First-principles data

[r2SCAN] a-InGaZnO (In:Ga:Zn = 5:1:6), Zn atom (bonded to 4 O; 3.92 Å from the defect) at an O vacancy with one H 3.2 Å away (charge -1; as H on metal; the missing O was bonded to 1 In, 1 Ga and 1 Zn; the metals nearest to the vacant site are In at 1.7 Å, In at 2.0 Å, In at 2.3 Å, Zn at 2.3 Å and Zn at 3.7 Å) (remark: not checked against measurements; a learned potential made the glass; the structure isn't a minimum in HSE06; metals trap two of the electrons, and in HSE06 such forms are almost never as stable as charge +1; without the cell's charged background, about 0.2 eV higher per unit of positive charge; with the core hole its sign may differ): Zn 1s binding energy shift in the initial-state approximation, relative to the Zn mean in the pristine film = 0.04 eV, initial-state zinc 1s core-electron binding energy minus that of the same atom without the defect = -0.07 eV
[r2SCAN] low-density a-InGaZnO₄ (ρ = 4.75 g/cm³), Zn atom (bonded to 4 O; 3.18 Å from the defect) at an O vacancy (charge +2; the missing O was bonded to 1 In and 3 Zn; nearest metals Zn at 2.0 Å, Zn at 2.5 Å, In at 2.5 Å, Zn at 2.9 Å and Zn at 3.2 Å) (remark: not checked against measurements; a learned potential made the glass; without the cell's charged background, about 0.2 eV higher per unit of positive charge; with the core hole its sign may differ): Zn 1s binding energy shift in the initial-state approximation, relative to the Zn mean in the pristine film = 0.18 eV, initial-state zinc 1s core-electron binding energy minus that of the same atom without the defect = 0.00 eV
[r2SCAN] amorphous gallium-zinc oxide (1:2 Ga:Zn), Zn atom (bonded to 4 O; to 3 O without the defect; 3.69 Å from the defect) at an O vacancy (charge +2; the missing O was bonded to 3 Zn; nearest metals Zn at 2.1 Å, Zn at 2.7 Å, Zn at 2.7 Å, Ga at 3.2 Å and Zn at 3.3 Å) (remark: not checked against measurements; a learned potential made the glass; includes a lasting rearrangement of the glass; without the cell's charged background, about 0.2 eV higher per unit of positive charge; with the core hole its sign may differ): Zn 1s binding energy shift in the initial-state approximation, relative to the Zn mean in the pristine film = 0.08 eV, initial-state zinc 1s core-electron binding energy minus that of the same atom without the defect = -0.51 eV
[r2SCAN] a-InGaZnO (In:Ga:Zn = 1:3:2), Zn atom (bonded to 4 O; 3.86 Å from the defect) at an O vacancy holding one H (charge +1; as H on metal; the missing O was bonded to 2 Ga and 2 Zn; nearest metals Zn at 1.7 Å, Ga at 1.9 Å, Ga at 2.3 Å, Zn at 2.4 Å and Ga at 3.4 Å) (remark: not checked against measurements; a learned potential made the glass; without the cell's charged background, about 0.2 eV higher per unit of positive charge; with the core hole its sign may differ): Zn 1s binding energy shift in the initial-state approximation, relative to the Zn mean in the pristine film = 0.11 eV, initial-state zinc 1s core-electron binding energy minus that of the same atom without the defect = 0.29 eV
[r2SCAN] amorphous indium-zinc oxide (1:5 In:Zn), Zn atom (bonded to 4 O; 1.98 Å from the defect) at an O vacancy with one H 4.0 Å away (charge -1; as H on metal; the missing O was bonded to 4 Zn; the metals nearest to the vacant site are In at 1.9 Å, Zn at 2.0 Å, Zn at 2.0 Å, Zn at 2.0 Å and In at 3.2 Å) (remark: not checked against measurements; a learned potential made the glass; it may ionize in a larger cell; metals trap two of the electrons, and in HSE06 such forms are almost never as stable as charge +1; without the cell's charged background, about 0.2 eV higher per unit of positive charge; with the core hole its sign may differ): Zn 1s binding energy shift in the initial-state approximation, relative to the Zn mean in the pristine film = -0.02 eV, initial-state zinc 1s core-electron binding energy minus that of the same atom without the defect = 0.23 eV
[r2SCAN] amorphous In-Ga-Zn oxide (In:Ga:Zn = 10:1:1), Zn atom (bonded to 4 O; 3.60 Å from the defect) at an O vacancy holding one H (charge -1; as H on metal; the missing O was bonded to 4 In; nearest metals In at 2.0 Å, In at 2.5 Å, In at 2.5 Å, Ga at 2.7 Å and In at 3.2 Å) (remark: not checked against measurements; a learned potential made the glass; it may ionize in a larger cell; metals trap two of the electrons, and in HSE06 such forms are almost never as stable as charge +1; includes a lasting rearrangement of the glass; without the cell's charged background, about 0.2 eV higher per unit of positive charge; with the core hole its sign may differ): Zn 1s binding energy shift in the initial-state approximation, relative to the Zn mean in the pristine film = 0.31 eV, initial-state zinc 1s core-electron binding energy minus that of the same atom without the defect = -0.09 eV
[r2SCAN] amorphous Ga-Zn oxide (Ga:Zn = 1:5), Zn atom (bonded to 4 O; 3.96 Å from the defect) at an O vacancy with one H 2.5 Å away (charge -1; as H on metal; the missing O was bonded to 1 Ga and 3 Zn; the metals nearest to the vacant site are Ga at 1.6 Å, Zn at 1.6 Å, Zn at 1.7 Å, Zn at 2.5 Å and Ga at 3.2 Å) (remark: not checked against measurements; a learned potential made the glass; metals trap two of the electrons, and in HSE06 such forms are almost never as stable as charge +1; without the cell's charged background, about 0.2 eV higher per unit of positive charge; with the core hole its sign may differ): Zn 1s binding energy shift in the initial-state approximation, relative to the Zn mean in the pristine film = -0.19 eV, initial-state zinc 1s core-electron binding energy minus that of the same atom without the defect = -0.10 eV
[r2SCAN] amorphous In-Ga-Zn oxide (In:Ga:Zn = 1:1:4), Zn atom (with a share of the trapped electrons; neighbours O at 1.97, 2.09 and 2.11 Å; nearest metal Zn at 2.42 Å; 1.53 Å from the defect) at an O vacancy with one H 4.2 Å away (charge -1; as H on metal; the missing O was bonded to 4 Zn; the metals nearest to the vacant site are Zn at 1.5 Å, Zn at 1.7 Å, In at 2.1 Å, Zn at 2.7 Å and Zn at 3.3 Å) (remark: not checked against measurements; a learned potential made the glass; it may ionize in a larger cell; metals trap two of the electrons, and in HSE06 such forms are almost never as stable as charge +1; without the cell's charged background, about 0.2 eV higher per unit of positive charge; with the core hole its sign may differ): Zn 1s binding energy shift in the initial-state approximation, relative to the Zn mean in the pristine film = 0.44 eV, initial-state zinc 1s core-electron binding energy minus that of the same atom without the defect = 0.24 eV
[r2SCAN] a-InGaZnO (In:Ga:Zn = 5:1:3), Zn atom (neighbours O at 1.99, 2.01, 2.08, 2.11 and 2.20 Å; nearest metal Zn at 2.86 Å), melt-quench model no. 5, without defects (remark: not checked against measurements; a learned potential made the glass): Zn 1s binding energy shift in the initial-state approximation, relative to the Zn mean in the pristine film = -0.21 eV
[r2SCAN] amorphous indium-zinc oxide (2:1 In:Zn), Zn atom (bonded to 4 O; 2.42 Å from the defect) at interstitial H (charge +1; as a hydroxyl; nearest metals Zn at 2.4 Å, In at 2.6 Å, Zn at 2.8 Å, In at 2.9 Å and In at 2.9 Å) (remark: not checked against measurements; a learned potential made the glass; without the cell's charged background, about 0.2 eV higher per unit of positive charge; with the core hole its sign may differ): Zn 1s binding energy shift in the initial-state approximation, relative to the Zn mean in the pristine film = 0.20 eV, initial-state zinc 1s core-electron binding energy minus that of the same atom without the defect = 0.19 eV
[r2SCAN] a-InGaZnO (In:Ga:Zn = 3:1:2), Zn atom (bonded to 5 O; 2.77 Å from the defect) at interstitial H (charge -1; as H on metal; nearest metals In at 1.9 Å, In at 2.0 Å, Zn at 2.3 Å, Zn at 2.8 Å and In at 3.2 Å) (remark: not checked against measurements; a learned potential made the glass; usually not the lowest form at this charge; without the cell's charged background, about 0.2 eV higher per unit of positive charge; with the core hole its sign may differ): Zn 1s binding energy shift in the initial-state approximation, relative to the Zn mean in the pristine film = -0.16 eV, initial-state zinc 1s core-electron binding energy minus that of the same atom without the defect = -0.01 eV
[r2SCAN] amorphous indium-zinc oxide (1:2 In:Zn), Zn atom (bonded to 4 O; 1.99 Å from the defect) at an O vacancy (charge +2; the missing O was bonded to 2 In and 2 Zn; nearest metals Zn at 1.9 Å, In at 1.9 Å, Zn at 2.0 Å, In at 2.5 Å and Zn at 3.0 Å) (remark: not checked against measurements; a learned potential made the glass; without the cell's charged background, about 0.2 eV higher per unit of positive charge; with the core hole its sign may differ): Zn 1s binding energy shift in the initial-state approximation, relative to the Zn mean in the pristine film = 0.01 eV, initial-state zinc 1s core-electron binding energy minus that of the same atom without the defect = 0.12 eV
[r2SCAN] a-InGaZnO (In:Ga:Zn = 1:1:2), Zn atom (bonded to 3 O; to 4 O without the defect; 2.17 Å from the defect) at an O vacancy holding one H (charge +1; as H on metal; the missing O was bonded to 1 Ga and 3 Zn; nearest metals Zn at 1.8 Å, Zn at 1.8 Å, Zn at 2.2 Å, Ga at 2.7 Å and Zn at 3.3 Å) (remark: not checked against measurements; a learned potential made the glass; without the cell's charged background, about 0.2 eV higher per unit of positive charge; with the core hole its sign may differ): Zn 1s binding energy shift in the initial-state approximation, relative to the Zn mean in the pristine film = 0.83 eV, initial-state zinc 1s core-electron binding energy minus that of the same atom without the defect = 0.73 eV
[r2SCAN] amorphous gallium-zinc oxide (2:1 Ga:Zn), Zn atom (neighbours O at 1.89, 1.96, 1.96 and 1.99 Å; nearest metal Ga at 2.83 Å), melt-quench model no. 6, without defects (remark: not checked against measurements; a learned potential made the glass): Zn 1s binding energy shift in the initial-state approximation, relative to the Zn mean in the pristine film = -0.14 eV
[r2SCAN] amorphous Ga-Zn oxide (Ga:Zn = 1:1), Zn atom (bonded to 4 O; 3.43 Å from the defect) at interstitial H (charge +1; as a hydroxyl; nearest metals Zn at 2.2 Å, Ga at 2.3 Å, Zn at 2.4 Å, Zn at 2.6 Å and Ga at 2.6 Å) (remark: not checked against measurements; a learned potential made the glass; without the cell's charged background, about 0.2 eV higher per unit of positive charge; with the core hole its sign may differ): Zn 1s binding energy shift in the initial-state approximation, relative to the Zn mean in the pristine film = 0.16 eV, initial-state zinc 1s core-electron binding energy minus that of the same atom without the defect = 0.06 eV
[r2SCAN] a-InGaZnO (In:Ga:Zn = 4:1:1), Zn atom (bonded to 4 O; 3.78 Å from the defect) at an O vacancy holding two H (charge +2; as one H on metal and a hydroxyl; the missing O was bonded to 3 In; nearest metals In at 2.1 Å, In at 2.1 Å, In at 2.2 Å, In at 3.0 Å and In at 3.5 Å) (remark: not checked against measurements; a learned potential made the glass; the structure isn't a minimum in HSE06; without the cell's charged background, about 0.2 eV higher per unit of positive charge; with the core hole its sign may differ): Zn 1s binding energy shift in the initial-state approximation, relative to the Zn mean in the pristine film = 0.32 eV, initial-state zinc 1s core-electron binding energy minus that of the same atom without the defect = 0.19 eV
[r2SCAN] amorphous indium-zinc oxide (1:3 In:Zn), Zn atom (neighbours O at 1.85, 1.90 and 1.94 Å; nearest metal Zn at 2.73 Å; 2.59 Å from the defect) at an O vacancy (charge +2; the missing O was bonded to 1 In and 3 Zn; nearest metals Zn at 2.3 Å, In at 2.3 Å, Zn at 2.6 Å, Zn at 2.7 Å and Zn at 2.7 Å) (remark: not checked against measurements; a learned potential made the glass; without the cell's charged background, about 0.2 eV higher per unit of positive charge; with the core hole its sign may differ): Zn 1s binding energy shift in the initial-state approximation, relative to the Zn mean in the pristine film = 0.61 eV, initial-state zinc 1s core-electron binding energy minus that of the same atom without the defect = 0.79 eV
[r2SCAN] amorphous Ga-Zn oxide (Ga:Zn = 5:1), Zn atom (bonded to 5 O; 2.47 Å from the defect) at an O vacancy (charge 0; the missing O was bonded to 1 Ga and 2 Zn; nearest metals Ga at 1.5 Å, Zn at 1.6 Å, Zn at 2.5 Å, Ga at 3.2 Å and Ga at 3.5 Å) (remark: not checked against measurements; a learned potential made the glass; with the core hole its sign may differ): Zn 1s binding energy shift in the initial-state approximation, relative to the Zn mean in the pristine film = 0.49 eV, initial-state zinc 1s core-electron binding energy minus that of the same atom without the defect = 0.50 eV
[r2SCAN] a-InGaZnO (In:Ga:Zn = 2:1:2), Zn atom (neighbours O at 1.95, 2.04, 2.08, 2.15 and 2.32 Å; nearest metal In at 3.05 Å), melt-quench model no. 7, without defects (remark: not checked against measurements; a learned potential made the glass): Zn 1s binding energy shift in the initial-state approximation, relative to the Zn mean in the pristine film = -0.08 eV
[r2SCAN] a-InGaZnO (In:Ga:Zn = 1:3:6), Zn atom (bonded to 4 O; 3.54 Å from the defect) at an O vacancy (charge +2; the missing O was bonded to 1 In and 3 Zn; nearest metals Zn at 2.2 Å, Zn at 2.2 Å, Zn at 2.3 Å, In at 2.4 Å and Zn at 3.0 Å) (remark: not checked against measurements; a learned potential made the glass; includes a lasting rearrangement of the glass; without the cell's charged background, about 0.2 eV higher per unit of positive charge; with the core hole its sign may differ): Zn 1s binding energy shift in the initial-state approximation, relative to the Zn mean in the pristine film = -0.42 eV, initial-state zinc 1s core-electron binding energy minus that of the same atom without the defect = 0.04 eV
[r2SCAN] a-InGaZnO (In:Ga:Zn = 2:3:1), Zn atom (bonded to 5 O; 2.96 Å from the defect) at interstitial H (charge +1; as a hydroxyl; nearest metals Ga at 2.3 Å, Ga at 2.5 Å, Ga at 2.5 Å, Ga at 2.9 Å and Zn at 3.0 Å) (remark: not checked against measurements; a learned potential made the glass; includes a lasting rearrangement of the glass; without the cell's charged background, about 0.2 eV higher per unit of positive charge; with the core hole its sign may differ): Zn 1s binding energy shift in the initial-state approximation, relative to the Zn mean in the pristine film = 0.49 eV, initial-state zinc 1s core-electron binding energy minus that of the same atom without the defect = -0.02 eV